Simulation summary

- Sc2H3P3O9 (P63/m, #176), -1.5% (0001) biaxial strain: HSE06 computed energy gap 6.71 eV